Computed values

VLiBeO$_{4}$ [I-4], (100) plane strained biaxially by +1.5%; HSE06+BSE; binding energy of the lowest zero-momentum exciton: 2.179 eV; lowest bright exciton energy: 3.514 eV; real part of the complex refractive index at 589 nm with excitonic effects: 1.954
GaVO4 [F-43m]; HSE06+BSE; binding energy of the lowest zero-momentum exciton: 2.774 eV; lowest bright exciton energy: 3.133 eV; real part of the complex refractive index at 589 nm with excitonic effects: 1.763
Pb$_{3}$HgS$_{3}$Se [R3m]; r2SCAN (remark: without LO-TO splitting); highest optical phonon frequency at Γ: 228 1/cm
Sc2IrPd [P4/mmm]; MACE-MPA-0 (machine-learned potential); elastic tensor component C$_{44}$: 58.51 GPa; Poisson's ratio (Hill): 0.344; longitudinal wave speed c$_{L}$ in a polycrystal: 4.552 km s⁻¹; shear sound speed (polycrystalline): 2.223 km s⁻¹; Θ$_{D}$ (elastic): 286.6 K
Cu$_{3}$SrSO$_{3}$ [Pm]; r²SCAN+D3(BJ)-ATM; density of states within about 0.4 eV of the Fermi energy: 0.305 states/eV per atom
WMoSi$_{2}$C$_{4}$ [P3m1]; RPA@r²SCAN; E$_{f}$: 0.21 eV atom⁻¹
tetragonal YOF, shear strain of +1.5% between the [110] and [001] directions; PBEsol (remark: without LO-TO splitting); highest optical phonon frequency at Γ: 541 1/cm
Zn$_{3}$MgSe$_{2}$Te$_{2}$ [P3m1]; PBEsol; lowest ω$_{opt}$(Γ) (< 0 if imaginary): 28.15 1/cm
PbO$_{2}$ [C2/m], under uniaxial strain of +2% in the [010] direction; r2SCAN; lowest ω$_{opt}$(Γ) (< 0 if imaginary): 76.25 1/cm
Ir$_{3}$Ge [I4/mcm]; PBEsol; E$_{f}$: -0.11 eV atom⁻¹
Y$_{4}$GaInP$_{6}$ [Cm]; HISS; theoretical bandgap: 0.67 eV
MgZnO2 [P-3m1]; SCAN+rVV10; volume: 9.4 Å³ per atom
MoZrTa2Si2 [Fmm2]; PET-MAD-S 1.6 (machine-learned potential); volume: 16.3 Å³ per atom
BiLaNa$_{2}$S$_{4}$ [P2/m]; r2SCAN; ρ$_{calc}$: 4.383 g/cc; mean distance to the closest neighbouring atom: 2.877 Å; lattice parameter a: 7.093 Å; length of lattice vector b: 4.139 Å; lattice parameter c: 7.154 Å; ∠(a, c) of the conventional cell: 109.7 deg
zinc-blende BeS [F-43m], under uniaxial strain of +2% in the [001] direction; r2SCAN; volume: 14.6 Å³ per atom
Al$_{4}$Co$_{5}$MnFe$_{2}$ [I4/mmm]; r2SCAN; E$_{f}$: -0.37 eV atom⁻¹
CdHg2ZnTe4 [P-4m2]; GAM; volume: 37.2 Å³ per atom
RuWNbTa [P4mm]; OFR2; E$_{f}$: -0.24 eV atom⁻¹
AlIn$_{2}$As$_{3}$ [C222$_{1}$]; PET-OMat-S (machine-learned potential); arithmetic mean of the Voigt and Reuss shear moduli: 29.45 GPa; VRH-averaged elastic modulus E: 74.76 GPa; Poisson's ratio (Hill): 0.269; empirically estimated Vickers hardness: 4.447 GPa; longitudinal wave speed c$_{L}$ in a polycrystal: 4.377 km s⁻¹; shear sound speed (polycrystalline): 2.460 km s⁻¹
Ca8Pd3Au [P422]; SG4; E$_{f}$: -0.45 eV atom⁻¹
SrAu2GaSn [I-4m2]; PET-MAD-S 1.6 (machine-learned potential); volume: 23.6 Å³ per atom
Zn$_{2}$MgF$_{6}$ [P-31m]; DD-RSH-CAM; theoretical minimum direct band gap: 11.93 eV
ordered Sn$_{0.5}$Ge$_{0.25}$Si$_{0.25}$ [P-4m2]; GFN1-xTB (tight binding); volume: 27.9 Å³ per atom
Ir3Li [P4/mmm], on the lattice of Ir3Zn; PBEsol; e-ph resistivity at 300 K (I ∥ ab): 9.328 μΩ·cm; ρ$_{ph}$(300 K) along c: 13.50 μΩ·cm; EPC constant λ: 0.338; 300 K electron mean free path: 7.543 nm
RbO2Cl [Cmcm], on the lattice of KO2Cl; r²SCANh; theoretical bandgap: 3.65 eV
Zn3SeTe2 [P3m1]; r2SCAN; E$_{f}$: -0.63 eV atom⁻¹
YLa$_{2}$Mg [P4mm], (001) plane strained biaxially by -1.6%; HSE06; density of states within about 0.2 eV of the Fermi energy: 1.025 states/eV per atom; mean Fermi velocity ⟨v$_{F}$⟩: 2.918 10⁵ m/s; strain energy per atom: 2.376 meV/atom; mean in-plane stress σ$_{∥}$ (positive = tensile): -0.606 GPa
ZnCdMg$_{2}$Te$_{2}$Se$_{2}$ [Pmm2]; PET-MAD-S 1.6 (machine-learned potential); E$_{f}$: -0.96 eV atom⁻¹
SnZrHfS$_{6}$ [R3], pressurized to 0.5 GPa; HSE06+D3(BJ) (remark: without LO-TO splitting); highest optical phonon frequency at Γ: 347 1/cm
Mg2GaSi [Amm2], -0.75% uniaxial strain along [100]; r2SCAN; density of states within about 0.2 eV of the Fermi energy: 0.165 states/eV per atom; mean Fermi velocity ⟨v$_{F}$⟩: 9.938 10⁵ m/s; strain energy per atom: 0.419 meV/atom; axial stress under uniaxial loading (tensile positive): -0.958 GPa
cubic spinel Ga$_{2}$ZnO$_{4}$; PBEsol; lowest ω$_{opt}$(Γ) (< 0 if imaginary): 127.4 1/cm
ScFeO3 [R-3c]; vdW-DF-cx; magnetic moment per atom: 0.20 μB per atom